[phonons alone in r2SCAN, at 300 K] Sc₃B₄Se [P6̄m2, no. 187], spin-orbit: if heavy: resistivity due to phonon scattering at 300 K, calculated with the r2SCAN functional and any correction for spin-orbit interaction = 17.85 μΩ-cm, conduction-electron mean free path at 300 K calculated with r2SCAN plus any correction for spin-orbit interaction = 9.2 nm
[phonons alone in r2SCAN, at 300 K] Sc₂B₂Se [P6̄m2, no. 187], spin-orbit: if heavy: resistivity due to phonon scattering at 300 K, calculated with the r2SCAN functional and any correction for spin-orbit interaction = 19.34 μΩ-cm, conduction-electron mean free path at 300 K calculated with r2SCAN plus any correction for spin-orbit interaction = 8.0 nm
[the Boltzmann equation for a metal (on r2SCAN's electron-phonon coupling, with PBEsol's spin-orbit correction)] Ta₄C₃ [P6₃/mmc, no. 194], spin-orbit: if heavy: resistivity due to phonon scattering at 300 K, calculated with the r2SCAN functional and any correction for spin-orbit interaction = 32.83 μΩ-cm, electrical resistivity due to phonon scattering at 300 K in the direction of highest conductivity (r²SCAN plus any spin-orbit coupling correction) = 26.24 μΩ-cm, resistivity anisotropy ρ_max/ρ_min (r2SCAN, with any spin-orbit correction) = 2.51, conduction-electron mean free path at 300 K calculated with r2SCAN plus any correction for spin-orbit interaction = 8.7 nm, electron Drude lifetime τD at T = 300 K from r2SCAN, with spin–orbit correction if any = 16.2 fs, electrical resistivity of a square nanowire 8 nm wide at 300 K (r2SCAN, with any SOC correction) = 48.7 μΩ-cm
[phonons alone in r2SCAN, at 300 K] Cu₈Al [I4/mmm, no. 139], spin-orbit: if heavy: resistivity due to phonon scattering at 300 K, calculated with the r2SCAN functional and any correction for spin-orbit interaction = 3.29 μΩ-cm, conduction-electron mean free path at 300 K calculated with r2SCAN plus any correction for spin-orbit interaction = 24.3 nm
[phonons alone in r2SCAN, at 300 K] ScS [P63/mmc], spin-orbit: if heavy: resistivity due to phonon scattering at 300 K, calculated with the r2SCAN functional and any correction for spin-orbit interaction = 26.81 μΩ-cm, conduction-electron mean free path at 300 K calculated with r2SCAN plus any correction for spin-orbit interaction = 5.9 nm
[the Boltzmann equation for a metal (on r2SCAN's electron-phonon coupling, with PBEsol's spin-orbit correction)] LiThRh2 [P4/mmm], spin-orbit: if heavy: resistivity due to phonon scattering at 300 K, calculated with the r2SCAN functional and any correction for spin-orbit interaction = 13.32 μΩ-cm, electrical resistivity due to phonon scattering at 300 K in the direction of highest conductivity (r²SCAN plus any spin-orbit coupling correction) = 11.77 μΩ-cm, resistivity anisotropy ρ_max/ρ_min (r2SCAN, with any spin-orbit correction) = 1.54, conduction-electron mean free path at 300 K calculated with r2SCAN plus any correction for spin-orbit interaction = 11.8 nm, electron Drude lifetime τD at T = 300 K from r2SCAN, with spin–orbit correction if any = 15.1 fs, electrical resistivity of a square nanowire 8 nm wide at 300 K (r2SCAN, with any SOC correction) = 20.2 μΩ-cm
[phonons alone in r2SCAN, at 300 K] Sc₃Al₄Se [P4/mmm, no. 123], spin-orbit: if heavy: resistivity due to phonon scattering at 300 K, calculated with the r2SCAN functional and any correction for spin-orbit interaction = 21.14 μΩ-cm, conduction-electron mean free path at 300 K calculated with r2SCAN plus any correction for spin-orbit interaction = 10.7 nm
[the Boltzmann equation for a metal (on r2SCAN's electron-phonon coupling, with PBEsol's spin-orbit correction)] RhPd₂Sn₄ [R3̄m, no. 166], spin-orbit: if heavy: resistivity due to phonon scattering at 300 K, calculated with the r2SCAN functional and any correction for spin-orbit interaction = 11.79 μΩ-cm, lowest principal resistivity ρ_min at 300 K (phonon scattering only) = 9.35 μΩ-cm, ratio of the resistivity along the least conductive direction to that along the most conductive = 2.65, conduction-electron mean free path at 300 K calculated with r2SCAN plus any correction for spin-orbit interaction = 10.8 nm, electron Drude lifetime τD at T = 300 K from r2SCAN, with spin–orbit correction if any = 11.0 fs, electrical resistivity of a square nanowire 8 nm wide at 300 K (r2SCAN, with any SOC correction) = 20.4 μΩ-cm
[phonons alone in r2SCAN, at 300 K] Mg₂Zr₃H₁₀ [R3̄m, no. 166], spin-orbit: if heavy: resistivity due to phonon scattering at 300 K, calculated with the r2SCAN functional and any correction for spin-orbit interaction = 20.43 μΩ-cm, conduction-electron mean free path at 300 K calculated with r2SCAN plus any correction for spin-orbit interaction = 14.7 nm
[the Boltzmann equation for a metal (on r2SCAN's electron-phonon coupling, with PBEsol's spin-orbit correction)] HfZn2Al [P4/mmm], spin-orbit: if heavy: resistivity due to phonon scattering at 300 K, calculated with the r2SCAN functional and any correction for spin-orbit interaction = 10.68 μΩ-cm, electrical resistivity due to phonon scattering at 300 K in the direction of highest conductivity (r²SCAN plus any spin-orbit coupling correction) = 10.10 μΩ-cm, resistivity anisotropy ρ_max/ρ_min (r2SCAN, with any spin-orbit correction) = 1.19, conduction-electron mean free path at 300 K calculated with r2SCAN plus any correction for spin-orbit interaction = 15.7 nm, electron Drude lifetime τD at T = 300 K from r2SCAN, with spin–orbit correction if any = 17.0 fs, electrical resistivity of a square nanowire 8 nm wide at 300 K (r2SCAN, with any SOC correction) = 27.0 μΩ-cm
[the Boltzmann equation for a metal (on r2SCAN's electron-phonon coupling, with PBEsol's spin-orbit correction)] TlPt₃O₆ [Cmmm, no. 65], spin-orbit: if heavy: resistivity due to phonon scattering at 300 K, calculated with the r2SCAN functional and any correction for spin-orbit interaction = 223.29 μΩ-cm, electrical resistivity due to phonon scattering at 300 K in the direction of highest conductivity (r²SCAN plus any spin-orbit coupling correction) = 124.24 μΩ-cm, resistivity anisotropy ρ_max/ρ_min (r2SCAN, with any spin-orbit correction) = 4.36, conduction-electron mean free path at 300 K calculated with r2SCAN plus any correction for spin-orbit interaction = 1.6 nm, electron Drude lifetime τD at T = 300 K from r2SCAN, with spin–orbit correction if any = 4.8 fs, electrical resistivity of a square nanowire 8 nm wide at 300 K (r2SCAN, with any SOC correction) = 137.0 μΩ-cm
[phonons alone in r2SCAN, at 300 K] YCuZn₁₂ [Fm3̄c, no. 226], spin-orbit: if heavy: resistivity due to phonon scattering at 300 K, calculated with the r2SCAN functional and any correction for spin-orbit interaction = 16.95 μΩ-cm, conduction-electron mean free path at 300 K calculated with r2SCAN plus any correction for spin-orbit interaction = 19.6 nm
[phonons alone in r2SCAN, at 300 K] Nb₄C₃ [R3̄m, no. 166], spin-orbit: if heavy: resistivity due to phonon scattering at 300 K, calculated with the r2SCAN functional and any correction for spin-orbit interaction = 30.30 μΩ-cm, conduction-electron mean free path at 300 K calculated with r2SCAN plus any correction for spin-orbit interaction = 7.1 nm
[the Boltzmann equation for a metal (on r2SCAN's electron-phonon coupling, with PBEsol's spin-orbit correction)] Ca₂LuCu₂Si₂S [R3̄m, no. 166], spin-orbit: if heavy: resistivity due to phonon scattering at 300 K, calculated with the r2SCAN functional and any correction for spin-orbit interaction = 20.54 μΩ-cm, lowest principal resistivity ρ_min at 300 K (phonon scattering only) = 13.70 μΩ-cm, ratio of the resistivity along the least conductive direction to that along the most conductive = 1037.19, conduction-electron mean free path at 300 K calculated with r2SCAN plus any correction for spin-orbit interaction = 18.7 nm, electron Drude lifetime τD at T = 300 K from r2SCAN, with spin–orbit correction if any = 21.3 fs, electrical resistivity of a square nanowire 8 nm wide at 300 K (r2SCAN, with any SOC correction) = 28.2 μΩ-cm
[the Boltzmann equation for a metal (on r2SCAN's electron-phonon coupling, with PBEsol's spin-orbit correction)] TaWMo2 [Fm-3m], spin-orbit: if heavy: resistivity due to phonon scattering at 300 K, calculated with the r2SCAN functional and any correction for spin-orbit interaction = 5.49 μΩ-cm, electrical resistivity due to phonon scattering at 300 K in the direction of highest conductivity (r²SCAN plus any spin-orbit coupling correction) = 5.49 μΩ-cm, resistivity anisotropy ρ_max/ρ_min (r2SCAN, with any spin-orbit correction) = 1.00, electron mean free path at 300 K = 18.0 nm, electron Drude lifetime τD at T = 300 K from r2SCAN, with spin–orbit correction if any = 18.7 fs, electrical resistivity of a square nanowire 8 nm wide at 300 K (r2SCAN, with any SOC correction) = 18.2 μΩ-cm
[phonons alone in r2SCAN, at 300 K] Pd5Cu2In2 [P4/mmm], spin-orbit: if heavy: resistivity due to phonon scattering at 300 K, calculated with the r2SCAN functional and any correction for spin-orbit interaction = 6.64 μΩ-cm, conduction-electron mean free path at 300 K calculated with r2SCAN plus any correction for spin-orbit interaction = 23.8 nm
[the Boltzmann equation for a metal (on r2SCAN's electron-phonon coupling, with PBEsol's spin-orbit correction)] ScHfSiAs [R3m, no. 160], spin-orbit: if heavy: resistivity due to phonon scattering at 300 K, calculated with the r2SCAN functional and any correction for spin-orbit interaction = 17.25 μΩ-cm, electrical resistivity due to phonon scattering at 300 K in the direction of highest conductivity (r²SCAN plus any spin-orbit coupling correction) = 16.37 μΩ-cm, resistivity anisotropy ρ_max/ρ_min (r2SCAN, with any spin-orbit correction) = 1.18, conduction-electron mean free path at 300 K calculated with r2SCAN plus any correction for spin-orbit interaction = 18.9 nm, electron Drude lifetime τD at T = 300 K from r2SCAN, with spin–orbit correction if any = 25.5 fs, electrical resistivity of a square nanowire 8 nm wide at 300 K (r2SCAN, with any SOC correction) = 52.9 μΩ-cm
[phonons alone in r2SCAN, at 300 K] Pd₅Zn₂In₂ [P4/mmm, no. 123], spin-orbit: if heavy: resistivity due to phonon scattering at 300 K, calculated with the r2SCAN functional and any correction for spin-orbit interaction = 10.48 μΩ-cm, conduction-electron mean free path at 300 K calculated with r2SCAN plus any correction for spin-orbit interaction = 14.3 nm
[phonons alone in r2SCAN, at 300 K] Ni3Ga2Ge [P6/mmm], spin-orbit: if heavy: resistivity due to phonon scattering at 300 K, calculated with the r2SCAN functional and any correction for spin-orbit interaction = 10.13 μΩ-cm, conduction-electron mean free path at 300 K calculated with r2SCAN plus any correction for spin-orbit interaction = 11.4 nm
[the Boltzmann equation for a metal (on r2SCAN's electron-phonon coupling, with PBEsol's spin-orbit correction)] Pd₃PtZn₄ [I4/mmm, no. 139], spin-orbit: if heavy: resistivity due to phonon scattering at 300 K, calculated with the r2SCAN functional and any correction for spin-orbit interaction = 4.52 μΩ-cm, electrical resistivity due to phonon scattering at 300 K in the direction of highest conductivity (r²SCAN plus any spin-orbit coupling correction) = 3.13 μΩ-cm, resistivity anisotropy ρ_max/ρ_min (r2SCAN, with any spin-orbit correction) = 1.86, conduction-electron mean free path at 300 K calculated with r2SCAN plus any correction for spin-orbit interaction = 30.1 nm, electron Drude lifetime τD at T = 300 K from r2SCAN, with spin–orbit correction if any = 23.8 fs, electrical resistivity of a square nanowire 8 nm wide at 300 K (r2SCAN, with any SOC correction) = 12.9 μΩ-cm
[phonons alone in r2SCAN, at 300 K] Na2BaO [P4/nmm], spin-orbit: if heavy: resistivity due to phonon scattering at 300 K, calculated with the r2SCAN functional and any correction for spin-orbit interaction = 8.60 μΩ-cm, conduction-electron mean free path at 300 K calculated with r2SCAN plus any correction for spin-orbit interaction = 31.1 nm
[phonons alone in r2SCAN, at 300 K] Sc₃B₃N [Cmcm, no. 63], spin-orbit: if heavy: resistivity due to phonon scattering at 300 K, calculated with the r2SCAN functional and any correction for spin-orbit interaction = 24.10 μΩ-cm, conduction-electron mean free path at 300 K calculated with r2SCAN plus any correction for spin-orbit interaction = 8.1 nm
[phonons alone in r2SCAN, at 300 K] LaZnAl₃ [I4mm, no. 107], spin-orbit: if heavy: resistivity due to phonon scattering at 300 K, calculated with the r2SCAN functional and any correction for spin-orbit interaction = 25.68 μΩ-cm, electron mean free path at 300 K = 11.1 nm
[phonons alone in r2SCAN, at 300 K] Ti4In2CN [P-3m1], spin-orbit: if heavy: resistivity due to phonon scattering at 300 K, calculated with the r2SCAN functional and any correction for spin-orbit interaction = 25.50 μΩ-cm, conduction-electron mean free path at 300 K calculated with r2SCAN plus any correction for spin-orbit interaction = 10.8 nm
[the Boltzmann equation for a metal (on r2SCAN's electron-phonon coupling, with PBEsol's spin-orbit correction)] Ta₅W₂Mo₂B₂ [Cmmm, no. 65], spin-orbit: if heavy: resistivity due to phonon scattering at 300 K, calculated with the r2SCAN functional and any correction for spin-orbit interaction = 8.98 μΩ-cm, lowest principal resistivity ρ_min at 300 K (phonon scattering only) = 6.54 μΩ-cm, ratio of the resistivity along the least conductive direction to that along the most conductive = 4.44, conduction-electron mean free path at 300 K calculated with r2SCAN plus any correction for spin-orbit interaction = 16.8 nm, electron Drude lifetime τD at T = 300 K from r2SCAN, with spin–orbit correction if any = 21.7 fs, electrical resistivity of a square nanowire 8 nm wide at 300 K (r2SCAN, with any SOC correction) = 17.6 μΩ-cm
[the Boltzmann equation for a metal (on r2SCAN's electron-phonon coupling, with PBEsol's spin-orbit correction)] TaZn₂ [Fd3̄m, no. 227], spin-orbit: if heavy: resistivity due to phonon scattering at 300 K, calculated with the r2SCAN functional and any correction for spin-orbit interaction = 19.81 μΩ-cm, electrical resistivity due to phonon scattering at 300 K in the direction of highest conductivity (r²SCAN plus any spin-orbit coupling correction) = 19.81 μΩ-cm, resistivity anisotropy ρ_max/ρ_min (r2SCAN, with any spin-orbit correction) = 1.00, conduction-electron mean free path at 300 K calculated with r2SCAN plus any correction for spin-orbit interaction = 7.7 nm, Drude scattering time τ at 300 K = 14.7 fs, electrical resistivity of a square nanowire 8 nm wide at 300 K (r2SCAN, with any SOC correction) = 35.9 μΩ-cm
[the Boltzmann equation for a metal (on r2SCAN's electron-phonon coupling, with PBEsol's spin-orbit correction)] LiAg₆Au [P4/mmm, no. 123], spin-orbit: if heavy: resistivity due to phonon scattering at 300 K, calculated with the r2SCAN functional and any correction for spin-orbit interaction = 3.51 μΩ-cm, electrical resistivity due to phonon scattering at 300 K in the direction of highest conductivity (r²SCAN plus any spin-orbit coupling correction) = 2.91 μΩ-cm, resistivity anisotropy ρ_max/ρ_min (r2SCAN, with any spin-orbit correction) = 1.34, conduction-electron mean free path at 300 K calculated with r2SCAN plus any correction for spin-orbit interaction = 30.2 nm, Drude scattering time τ at 300 K = 23.9 fs
[the Boltzmann equation for a metal (on r2SCAN's electron-phonon coupling, with PBEsol's spin-orbit correction)] ThRhPd₂ [P4/mmm, no. 123], spin-orbit: if heavy: resistivity due to phonon scattering at 300 K, calculated with the r2SCAN functional and any correction for spin-orbit interaction = 13.02 μΩ-cm, electrical resistivity due to phonon scattering at 300 K in the direction of highest conductivity (r²SCAN plus any spin-orbit coupling correction) = 11.61 μΩ-cm, resistivity anisotropy ρ_max/ρ_min (r2SCAN, with any spin-orbit correction) = 1.19, conduction-electron mean free path at 300 K calculated with r2SCAN plus any correction for spin-orbit interaction = 13.1 nm, Drude scattering time τ at 300 K = 17.6 fs, electrical resistivity of a square nanowire 8 nm wide at 300 K (r2SCAN, with any SOC correction) = 17.4 μΩ-cm
[phonons alone in r2SCAN, at 300 K] ordered ScGe₀.₅Si₀.₅ [Amm2, no. 38], spin-orbit: if heavy: resistivity due to phonon scattering at 300 K, calculated with the r2SCAN functional and any correction for spin-orbit interaction = 19.23 μΩ-cm, conduction-electron mean free path at 300 K calculated with r2SCAN plus any correction for spin-orbit interaction = 9.1 nm
[the Boltzmann equation for a metal (on r2SCAN's electron-phonon coupling, with PBEsol's spin-orbit correction)] Mg₃Ta₅Au₄ [P4/mmm, no. 123], spin-orbit: if heavy: resistivity due to phonon scattering at 300 K, calculated with the r2SCAN functional and any correction for spin-orbit interaction = 42.76 μΩ-cm, electrical resistivity due to phonon scattering at 300 K in the direction of highest conductivity (r²SCAN plus any spin-orbit coupling correction) = 32.59 μΩ-cm, resistivity anisotropy ρ_max/ρ_min (r2SCAN, with any spin-orbit correction) = 3.49, conduction-electron mean free path at 300 K calculated with r2SCAN plus any correction for spin-orbit interaction = 3.8 nm, electron Drude lifetime τD at T = 300 K from r2SCAN, with spin–orbit correction if any = 5.6 fs, electrical resistivity of a square nanowire 8 nm wide at 300 K (r2SCAN, with any SOC correction) = 41.6 μΩ-cm
[the Boltzmann equation for a metal (on r2SCAN's electron-phonon coupling, with PBEsol's spin-orbit correction)] TaMoCN [Pmm2, no. 25], spin-orbit: if heavy: resistivity due to phonon scattering at 300 K, calculated with the r2SCAN functional and any correction for spin-orbit interaction = 18.13 μΩ-cm, electrical resistivity due to phonon scattering at 300 K in the direction of highest conductivity (r²SCAN plus any spin-orbit coupling correction) = 14.99 μΩ-cm, resistivity anisotropy ρ_max/ρ_min (r2SCAN, with any spin-orbit correction) = 1.67, conduction-electron mean free path at 300 K calculated with r2SCAN plus any correction for spin-orbit interaction = 36.4 nm, electron Drude lifetime τD at T = 300 K from r2SCAN, with spin–orbit correction if any = 71.3 fs, electrical resistivity of a square nanowire 8 nm wide at 300 K (r2SCAN, with any SOC correction) = 62.7 μΩ-cm
[phonons alone in r2SCAN, at 300 K] Cu₆AlSi [Pmm2, no. 25], spin-orbit: if heavy: resistivity due to phonon scattering at 300 K, calculated with the r2SCAN functional and any correction for spin-orbit interaction = 6.26 μΩ-cm, conduction-electron mean free path at 300 K calculated with r2SCAN plus any correction for spin-orbit interaction = 15.3 nm